| crystal | symmetry | case | functional | remark | result |
|---|---|---|---|---|---|
| rock salt NaCl | Fm3̄m | neutral Na monovacancy, 32-site supercell | PBE | - | average nearest-neighbor outward relaxation at the defect site 0.098 Å; maximum host-atom displacement 0.100 Å |
| monoclinic ordered IrPdGe₀.₇₅Si₁.₂₅ | Pm | - | r2SCAN | - | DOS near EF (about ±0.4 eV) 0.234 states/eV per atom |
| C54 titanium disilicide | - | neutral Ti monovacancy, in the titanium-rich limit, using a cell of 36 atoms | PBE | doubtful: it includes the strain energy of another functional's geometry | formation energy 3.80 eV |
| WMo2C3 | P-6m2 | - | PBEsol | doubtful: it includes the strain energy of another functional's geometry | ΔHf -0.26 eV/atom |